Formula, Space group, Case, Functional, Remark, E_vac − E_F [eV]
B20 CoGe(001) slab, "P213, #198", slab thickness = 7.0 Å, PBE, -, 4.49
D019 Ti3Ga(0001) slab, -, slab thickness = 16.1 Å, r2SCAN, -, 4.13
ordered Hf0.5Zr0.5SeTe, "Cm, #8", "2D sheet, 2 monolayers", PBE+D3(BJ), doubtful, 4.91
B2 NiMn(110) slab, "Pm-3m, #221", slab thickness = 6.1 Å, PBEsol, -, 4.68